crystal, case, theory, remark, ¹⁷O NMR quadrupolar coupling parameter C_Q [MHz], asymmetry parameter η of the electric field gradient tensor
low-density amorphous InGaZnO4 (5.53 g/cm³), "O atom (neighbours Ga at 1.82 Å (which has 4 O), Ga at 1.86 Å (4 O), Zn at 2.02 Å (4 O); 2.41 Å from the defect) at an O vacancy (charge +2; the missing O was bonded to 3 Ga and 1 Zn; nearest metals Ga at 2.1 Å, Zn at 2.3 Å, Ga at 2.4 Å, Ga at 2.4 Å and Ga at 3.1 Å)", HSE06 on r2SCAN geometries, such values missed their lab check; a learned potential made the glass, 5.76, 0.58